[r2SCANh] BaZnO2 (space group Fd-3m, No. 227): net magnetic moment μ = 0.00 μB/atom
[r2SCAN+D4] B2H5Cl (space group P2_1/m, No. 11): net magnetic moment μ = 0.00 μB/atom
[r2SCAN+U] NaLi2FeF6 (space group Fm-3m): net magnetic moment μ = 0.00 μB/atom
[r2SCAN] Be2BO2(BO3) (space group Ima2, No. 46): net magnetic moment μ = 0.00 μB/atom